{"compound": "adsorbate-free Ru(0001)", "system": "C atom (bonded to H, 2 C and Hf; one of 5 alike) of intact adsorbed HfCp(NMe2)3, coverage 0.99 per nm²", "method": "PBEsol ΔSCF on r2SCAN+rVV10 geometries", "remark": "not checked against measurements; the hole is probably overscreened in this small cell; a charge-transfer final state, so the main line may lie higher", "core-level C 1s binding-energy shift (relative to C bonded to H, 2 C and Hf in gaseous HfCp(NMe2)3, after adding the adsorbate-free surface's work function) [eV]": 0.37}
{"compound": "α-cristobalite SiO2(101) with 4.9 single silanols per nm²", "system": "C atom (in a molecule with no bond to the surface; bonded to 3 H and N; one of 3 alike) of intact adsorbed NMe3, coverage 0.61 per nm²", "method": "r2SCAN ΔSCF on r2SCAN+rVV10 geometries", "remark": "not checked against measurements", "core-level C 1s binding-energy shift (relative to C bonded to 3 H and N in gaseous NMe3) [eV]": 0.33, "initial-state part of the C 1s shift (relative to C bonded to 3 H and N in gaseous NMe3) [eV]": 1.03, "final-state (screening) part of the C 1s shift (relative to C bonded to 3 H and N in gaseous NMe3) [eV]": -0.70}
{"compound": "OH-terminated amorphous HfO₂ (6.7 OH nm⁻²)", "system": "C atom (bonded to 2 H and 2 C; one of 2 alike) of intact adsorbed BuOH, coverage 0.84 per nm²", "method": "r2SCAN ΔSCF on r2SCAN+rVV10 geometries", "remark": "not checked against measurements; one small patch, and a learned potential made the glass", "core-level C 1s binding-energy shift (relative to C bonded to 2 H and 2 C in gaseous BuOH, 1.52 and 1.52 Å from its heavy neighbours) [eV]": -0.77, "initial-state part of the C 1s shift (relative to C bonded to 2 H and 2 C in gaseous BuOH, 1.52 and 1.52 Å from its heavy neighbours) [eV]": 0.41, "final-state (screening) part of the C 1s shift (relative to C bonded to 2 H and 2 C in gaseous BuOH, 1.52 and 1.52 Å from its heavy neighbours) [eV]": -1.18}
{"compound": "adsorbate-free Mo(110)", "system": "C atom (in C8H13Pt; bonded to H, 2 C and Pt, and to Mo of the surface) of the adsorbed product of the step Pt(MeCp)Me3 → Pt(MeCp)Me2* + Me*, coverage 0.89 per nm²", "method": "RPBE ΔSCF on r2SCAN+rVV10 geometries", "remark": "not checked against measurements; the product may have lower forms", "core-level C 1s binding-energy shift (relative to C bonded to H, 2 C and Pt in gaseous Pt(MeCp)Me3, 1.43, 1.43 and 2.33 Å from its heavy neighbours, after adding the adsorbate-free surface's work function) [eV]": -1.09}